First-principles data

Compound  Space group  Case  Method  Distance from the Zr atom to its nearest neighbour, P (charge +1) [Å]  Displacement of the Zr atom from the lattice site (charge +1) [Å]  Distance from the Zr atom to its nearest neighbour, P (charge 0) [Å]  Displacement of the Zr atom from the lattice site (charge 0) [Å]
InAl3P4 (indium aluminum phosphide)  P-43m, no. 215  point defect Zr_Al, atomically ordered alloy  DFT-HSE06  2.50  0.02  2.54  0.01